DFT results

Compound & Symmetry & Method & Result \\
\hline
RhPt & I4₁/amd & r²SCAN & field gradient Vzz (Pt) -1.39 ×10²¹ V/m²; field gradient's asymmetry (Pt) 0.00 \\
YV₂Ir₂ & I4/mmm & r²SCAN & field gradient Vzz (Ir) -19.1 ×10²¹ V/m²; field gradient's asymmetry (Ir) 0.00; quadrupole coupling size (Ir) 377 MHz; highest NQR line (Ir) 189 MHz \\
Sr₂AuAl₆Si₄ & R3̄m & r²SCAN & field gradient Vzz (Au) -6.94 ×10²¹ V/m²; field gradient's asymmetry (Au) 0.00 \\
Y4Zr & I4/m & r²SCAN & field gradient Vzz (Y) 3.93 ×10²¹ V/m²; field gradient's asymmetry (Y) 0.45; field gradient Vzz (Zr) -1.20 ×10²¹ V/m²; field gradient's asymmetry (Zr) 0.24; quadrupole coupling size (Zr) 5.11 MHz; highest NQR line (Zr) 1.51 MHz \\
LaPt₂Zn₅ & Immm & r²SCAN & field gradient Vzz (Pt) -9.76 ×10²¹ V/m²; field gradient's asymmetry (Pt) 0.85 \\
TiTaRhAu & P4mm & r²SCAN & field gradient Vzz (Au) -23.3 ×10²¹ V/m²; field gradient's asymmetry (Au) 0.00 \\
PtIrSe₄ & P2/m & r²SCAN+rVV10 & field gradient Vzz (Ir) 11.4 ×10²¹ V/m²; field gradient's asymmetry (Ir) 0.02; quadrupole coupling size (Ir) 224 MHz; highest NQR line (Ir) 112 MHz \\
Rb₂AuBr₅ & I4mm & r²SCAN+rVV10 & field gradient Vzz (Au) -3.04 ×10²¹ V/m²; field gradient's asymmetry (Au) 0.00 \\
Zr₃NiRhIrAl₃ & P6̄ & r²SCAN & field gradient Vzz (Ir) 45.2 ×10²¹ V/m²; field gradient's asymmetry (Ir) 0.00 \\
Pt₆AuB₃ & P1 & r²SCAN & field gradient Vzz (Au) -12.4 ×10²¹ V/m²; field gradient's asymmetry (Au) 0.95; quadrupole coupling size (Au) 164 MHz; highest NQR line (Au) 93.3 MHz \\
Ni₈RuPt₂ & P1̄ & r²SCAN & field gradient Vzz (Pt) -2.93 ×10²¹ V/m²; field gradient's asymmetry (Pt) 0.55 \\
Cs₈AuI₃Br₄ & R3̄m & r²SCAN+rVV10 & field gradient Vzz (Au) 1.33 ×10²¹ V/m²; field gradient's asymmetry (Au) 0.00; quadrupole coupling size (Au) 17.6 MHz; highest NQR line (Au) 8.81 MHz \\
Ni₉IrGa₂ & P4/mmm & r²SCAN & field gradient Vzz (Ir) -2.00 ×10²¹ V/m²; field gradient's asymmetry (Ir) 0.00; quadrupole coupling size (Ir) 39.5 MHz; highest NQR line (Ir) 19.7 MHz \\
DyHg₃ & P6₃/mmc & r²SCAN & field gradient Vzz (Hg) -13.8 ×10²¹ V/m²; field gradient's asymmetry (Hg) 0.97; quadrupole coupling size (Hg) 129 MHz; highest NQR line (Hg) 73.9 MHz \\
Rb₄HgBr₇ & C2/m & r²SCAN+rVV10 & field gradient Vzz (Hg) 44.6 ×10²¹ V/m²; field gradient's asymmetry (Hg) 0.96; quadrupole coupling size (Hg) 418 MHz; highest NQR line (Hg) 239 MHz \\
Li₈IrO₆ & R3̄ & r²SCAN & field gradient Vzz (Ir) 38.2 ×10²¹ V/m²; field gradient's asymmetry (Ir) 0.06; quadrupole coupling size (Ir) 753 MHz; highest NQR line (Ir) 377 MHz \\